DFT (r2SCAN) gives substitutional Pt on the Ge site in alpha-quartz GeO₂ [P3₁21] a Bader charge on Pt for defect charge state q = +3 of 1.60 e, a Bader charge on Pt for defect charge state q = 0 of 1.48 e, a Bader charge on Pt for defect charge state q = -1 of 1.19 e, a Bader charge on Pt for defect charge state q = -2 of 0.89 e and a Bader charge on Pt for defect charge state q = -3 of 0.90 e.